First-principles data

tetragonal tantalum selenide Ta2Se (No. 129) was studied in HSE06+D3(BJ) (remark: without LO-TO splitting), where its highest optical phonon frequency at Γ equals 234 cm⁻¹.
tetragonal germanium carbide (GeC) (No. 136) was studied in GFN1-xTB (tight binding) (remark: without LO-TO splitting), where its highest optical phonon frequency at Γ equals 700 cm⁻¹.
ZrVAl2 (P4/mmm) was studied in MACE-MPA-0 (machine-learned potential) (remark: without LO-TO splitting), where its highest optical phonon frequency at Γ equals 290 cm⁻¹.
Within MACE-MPA-0 (machine-learned potential), orthorhombic Pt2Al intermetallic (No. 36) (remark: without LO-TO splitting) is found to have a highest optical phonon frequency at Γ of 333 cm⁻¹.
tetragonal AgCuZnPbSe4 (No. 82) was studied in r2SCAN meta-GGA (remark: without LO-TO splitting), where its highest optical phonon frequency at Γ equals 203 cm⁻¹.
In4BSb5 (Imm2) (+1% biaxial strain in the (001) plane) was studied in PET-OMAD-S (machine-learned potential) (remark: without LO-TO splitting), where its highest optical phonon frequency at Γ equals 515 cm⁻¹.
Within DFT (PBEsol), SrBaAgBi (F-43m) (remark: without LO-TO splitting) is found to have a highest optical phonon frequency at Γ of 100 cm⁻¹.
Within DFT (PBEsol), tetragonal Mg4P2O (No. 139) (remark: without LO-TO splitting) is found to have a highest optical phonon frequency at Γ of 578 cm⁻¹.
Ruddlesden-Popper dibarium stannate (shear strain of +4.5% between the [001] and [100] directions) was studied in rigid-ion Morse (force field) (remark: without LO-TO splitting), where its highest optical phonon frequency at Γ equals 681 cm⁻¹.
cubic NbIrTiAl intermetallic (No. 216) was studied in HISS (remark: not the ground state; without LO-TO splitting), where its highest optical phonon frequency at Γ equals 326 cm⁻¹.
trigonal HgAs2O6 (No. 162) was studied in DFT (PBEsol) (remark: without LO-TO splitting), where its highest optical phonon frequency at Γ equals 704 cm⁻¹.
Within r2SCAN meta-GGA, tetragonal TiZnBi intermetallic (No. 139) (shear strain of +3.6% between the [110] and [001] directions) (remark: without LO-TO splitting) is found to have a highest optical phonon frequency at Γ of 265 cm⁻¹.
tetragonal beryllium copper aluminum telluride Be2CuAlTe4 (No. 121) (at 4.5 GPa) was studied in r2SCAN meta-GGA (remark: without LO-TO splitting), where its highest optical phonon frequency at Γ equals 504 cm⁻¹.
hexagonal yttrium molybdenum boride YMoB4 (No. 191) was studied in DFT (PBEsol) (remark: without LO-TO splitting), where its highest optical phonon frequency at Γ equals 742 cm⁻¹.
monoclinic strontium platinum phosphide SrPtP2 (No. 10) was studied in HSE06 hybrid DFT (remark: without LO-TO splitting), where its highest optical phonon frequency at Γ equals 425 cm⁻¹.
Within HSE03, tetragonal FeCu2Sn4 intermetallic (No. 139) (remark: without LO-TO splitting) is found to have a highest optical phonon frequency at Γ of 182 cm⁻¹.